Calculated properties

[HSE06] NaLiBaGeO₄ in I-4, tetragonal: calculated min. direct gap = 5.60 eV, D_calc = 4.59 g cm⁻³, signed distance to the hull of all other phases (positive above) = 6 meV atom⁻¹
[r²SCAN] Pb₃Ru₃O₁₁ in Pn-3, cubic: D_calc = 8.52 g cm⁻³, signed distance to the hull of all other phases (positive above) = 41 meV atom⁻¹, cohesive energy per atom = 4.60 eV/atom, total density of states (TDOS) at E_F = 0.09 per eV per atom
[r²SCAN] Mo₉Zn₇Al₂₀ in C2/m, monoclinic, (100)-oriented surface: surface energy γ = 1.68 J/m2
[r²SCAN] A15 Zr3Sn in Pm-3n, (111) surface: surface energy γ = 1.60 J/m2
[r2SCAN+rVV10] ordered Mg₀.₅Cd₀.₅Te in I-42d, tetragonal, (103)-oriented surface: surface energy γ = 0.54 J/m2
[r²SCAN] Ta₈Si₃B₁₂ in P-62m, hexagonal: magnetization M = 0.00 μ_B/atom
[r²SCAN] Nb₃Ga₂B₄ in Immm, orthorhombic: volume = 11.5 Å3/atom
[r²SCAN] MgZrRh₂ in P6₃/mmc, hexagonal, (11-22)-oriented surface: surface energy γ = 1.67 J/m2
[r²SCAN] HfCo₂Si₂ in I4/mmm, tetragonal: average vacancy-set energy = 2.02 eV
[r²SCAN] Sc10Zr10Ru15Ag9Si in I4: shear modulus G = 67 GPa, modulus of elasticity = 174 GPa
[r2SCAN+rVV10] Si2O3Cl2 in C2: D_calc = 2.16 g cm⁻³, signed distance to the hull of all other phases (positive above) = 30 meV atom⁻¹, cohesive energy per atom = 5.44 eV/atom
[r²SCAN] Sr₃Ta₂O₇ in Cmcm, orthorhombic: shear modulus G = 73 GPa, modulus of elasticity = 190 GPa
[r²SCAN] Ir₆In₂PbB₃ in P-62m, hexagonal (remark: with spin-orbit coupling): signed distance to the hull of all other phases (positive above) = 42 meV atom⁻¹
[r²SCAN] NiSbO4 in Cmmm: shear modulus G = 63 GPa, modulus of elasticity = 172 GPa
[HSE06] Gd2Bi4O9 in I4/m: calculated min. direct gap = 3.35 eV
[r²SCAN] V2Pt2C in P-3m1, no spin: D_calc = 13.46 g cm⁻³, cohesive energy per atom = 6.23 eV/atom, total density of states (TDOS) at E_F = 0.775 per eV per atom